{"compound": "Cd2ZnSTe2", "space_group": "P3m1", "method": "DFT-PBEsol", "volume [Å³/atom]": 29}
{"compound": "RhSn", "space_group": "P213", "system": "(001)-oriented surface, 7.6 Å thick film", "method": "DFT (r2SCAN)", "remark": "doubtful: it includes the strain energy of another functional's geometry", "surface energy [J/m2]": 1.0}
{"compound": "ScInGa2B4N8", "space_group": "C2", "method": "DFT-PBEsol", "mean electron effective mass [m_e]": 0.51}
{"compound": "galena (PbS)", "space_group": "Fm-3m", "system": "(001)-oriented surface, 8.8 Å thick film", "method": "DFT-PBEsol", "ionization energy [eV]": 4.4, "observed": "PbS (Fm-3m): ionisation energy = 5 eV (photoemission threshold)"}